First-principles data

| Crystal | Symmetry | System | Functional | WF [eV] |
|---|---|---|---|---|
| Ni3Cd2Sn2(1 1 0) surface | C2/m | 8.0 Å film | DFT-PBEsol | 4.15 |
| Mn3S2Se(0 1 0) surface | Immm | 7.3 Å film | DFT (LDA) | 4.19 |